Simulation summary

Formula & Space group & System & Theory & Remark & Result \\
\hline
trigonal ordered AlP$_{0.5}$As$_{0.5}$ & P3m1, No. 156 & uniaxial ε_[0001] = +3%, ε$_⊥$ = 0 & SevenNet-0+D3(BJ) (machine-learned potential) & - & energy relative to the unstrained cell 8.799 meV/atom; uniaxial stress, positive in tension 4.349 GPa \\
hexagonal SiO$_2$ & P6$_3$22, No. 182 & +1.6% axial strain in the [0001] direction & SCAN+rVV10 & - & energy relative to the unstrained cell 2.930 meV/atom; uniaxial stress, positive in tension 3.887 GPa \\
BeCdZn2S4 & R3m & -1.5% biaxial strain in the (0001) plane & DFT-PBEsol & - & energy relative to the unstrained cell 3.753 meV/atom; mean in-plane stress, positive in tension -2.127 GPa \\
AlGaTe3 & Cc & +2% biaxial strain in the (100) plane & DFT (LDA) & - & energy relative to the unstrained cell 4.605 meV/atom; mean in-plane stress, positive in tension 1.217 GPa \\
trigonal ScInAlN$_3$ & P3m1, No. 156 & biaxial ε$_∥$ = +2%, (0001) plane & r²SCAN+rVV10 & - & energy relative to the unstrained cell 13.17 meV/atom; mean in-plane stress, positive in tension 9.653 GPa \\
tetragonal AuIn$_3$As$_2$Te$_2$ & P$\bar{4}$m2, No. 115 & +6.75% [110]/[001] shear strain & LC-ωPBE & - & energy relative to the unstrained cell 15.50 meV/atom; shear stress 2.534 GPa \\
monoclinic ZrMo$_2$O$_8$ & C2/c, No. 15 & -0.75% axial strain in the [001] direction & r²SCAN+rVV10 & - & energy relative to the unstrained cell 0.361 meV/atom; uniaxial stress, positive in tension -1.203 GPa \\
Zr3SeS5 & R3 & +1% biaxial strain in the (0001) plane, other dimensions held & rVV10 & - & energy relative to the unstrained cell 2.203 meV/atom; mean in-plane stress, positive in tension 1.463 GPa \\
orthorhombic ordered Sc$_{0.75}$Ga$_{0.25}$N & Cmmm, No. 65 & biaxial ε$_∥$ = -1.5%, (010) plane & DFT (r2SCAN) & - & energy relative to the unstrained cell 6.685 meV/atom; mean in-plane stress, positive in tension -6.604 GPa \\
Ca3GaO & Pm-3m & -0.8% biaxial strain in the (001) plane & r²SCAN+rVV10 & doubtful: the k-mesh, or the interpolation on it, may be too coarse & energy relative to the unstrained cell 1.153 meV/atom; mean in-plane stress, positive in tension -0.865 GPa \\
β-W & - & biaxial ε$_∥$ = -1.2%, (110) plane & GFN1-xTB (tight binding) & - & energy relative to the unstrained cell 6.219 meV/atom; mean in-plane stress, positive in tension -4.759 GPa \\
Ba2AlTaO6 & Fm-3m & +1% uniaxial strain along [001] & DFT (r2SCAN) & - & energy relative to the unstrained cell 0.622 meV/atom; uniaxial stress, positive in tension 1.742 GPa \\